With GGA-PBEsol, we obtain for ZrTiGeSi3 in C2 a density of 5.30 g/cm3, an energy relative to competing phases of 98 meV/atom and a total DOS at the Fermi energy of 0.37 per eV per atom.

With HSE, we obtain for NaLiMgSiTe4 in Pc a total magnetic moment per atom of 0.00 Bohr magnetons per atom.

Calculations on ZrZnGa22As24 in P1 with r²SCAN yield a total magnetic moment per atom of 0.00 Bohr magnetons per atom.

With r²SCAN, we obtain for the (11-21) surface plane of MnNi2Al3 in P-3m1 a surface energy σ of 1.80 J/m^2.

With r²SCAN, we obtain for the (10-11) surface plane of Li3Ga2N3 in P3m1 (remark: may be polar) a surface energy σ of 1.39 J/m^2.

With r²SCAN, we obtain for the (132) surface plane of Co2NiPt3 in Cmmm a meta-GGA (r2SCAN) adsorption energy for *O of 0.27 eV.

Calculations on NaZnN in I4/mmm with r²SCAN+rVV10 yield an E_f of -0.13 eV/atom.

With HSE, we obtain for Sb(N3)3 (antimony triazide) in P-1 a calculated direct band gap of 3.32 eV and a calculated band gap with SOC of 3.22 eV.